Computed values

PBEsol ΔSCF on r2SCAN+rVV10 geometries gives a surface Hf atom (bonded to 6 O, and to N of the adsorbate; 1.8 Å below the adsorbate-free surface's top heavy atom) beside the adsorbed product of the step O-H* + O-Sn(NMe2)3* → (O)2Sn(NMe2)2* + HNMe2 (earlier: Sn(NMe2)4 binds at O-H and loses NMe2 as HNMe2) on hydroxylated m-HfO2(-111) slab with 2.3 singly coordinated and 2.3 bridge-bonded OH groups per nm² of surface (θ = 0.76 nm⁻²) (remark: its lab check passed, but had no case like this; the product may have lower forms; less sure for a transition metal in a compound) a core-level Hf 4f7/2 binding-energy shift (relative to the substrate's own line) of 0.04 eV.